First-principles data

Within r2SCAN+D3(BJ)+SOC, the Ti-Au-Al compound Ti3AuAl2 (Cmmm) (remark: doubtful: it includes the strain energy of another functional's geometry) is found to have a formation enthalpy of -0.50 eV per atom.